Computed values

formula, space group, theory, formation enthalpy [eV per atom]
ScInAlN3, P3m1, r²SCAN, -1.15